orthorhombic ordered Sn0.75Ge0.25O2 (space group Immm), biaxially strained by -0.8% in the (001) plane by AM05 -> theoretical direct gap Eg,dir 1.217 eV